Calculated properties

formula  system  functional  remark  result
unsaturated bond on a Si atom bonded to three O atoms, close to the interface of SiO₂ on Si(001)  3.1 Å into the amorphous SiO2 from interface 1, total charge 0, reaction: Si• + HCl → Si-Cl + H  r²SCAN + harmonic transition-state theory  one path at one site in one model; only H's modes are counted, with one too many at the saddle; no tunnelling; not checked against measurements  kH/kD for the forward reaction at 125 °C 2.2; kH/kD for the forward reaction at 400 °C 1.5; factor by which the reverse reaction is faster with hydrogen than with deuterium at 125 °C 0.7; factor by which the reverse reaction is faster with hydrogen than with deuterium at 400 °C 0.9
SiO₂ on Si₀.₅Ge₀.₅(001) strained to the silicon lattice  Si dangling bond (backed by two Si and one Ge, a centre of the Pb family) near the interface, 0.9 Å into the Si0.5Ge0.5 from interface 1, total charge 0, reaction: Si-H + H′2 → Si-H′ + HH′  r²SCAN + harmonic transition-state theory  one path at one site in one model; only H's modes are counted; no tunnelling; the same calculation in HSE06 missed its lab check  kH/kD for the forward reaction at 125 °C 2.5; kH/kD for the forward reaction at 400 °C 2.2
normal C-O bond in the near-interface region of the SiO₂/4H-SiC(11̄00) stack  0.4 Å into the amorphous SiO2 from interface 1, total charge 0, reaction: C-O + H2 → C-H + H-O  r²SCAN + harmonic transition-state theory  one path at one site in one model; may include a change elsewhere in the stack; only H's modes are counted, with one too many at the saddle; no tunnelling; not checked against measurements  kH/kD for the forward reaction at 125 °C 0.9; kH/kD for the forward reaction at 400 °C 1.1; factor by which the reverse reaction is faster with hydrogen than with deuterium at 125 °C 2.8; factor by which the reverse reaction is faster with hydrogen than with deuterium at 400 °C 1.7